formula  space group  method  remark  maximum zone-center phonon frequency (no LO-TO splitting) [cm⁻¹]
BeZnSeTe  R3m  DFT (PBEsol)  without LO-TO splitting  519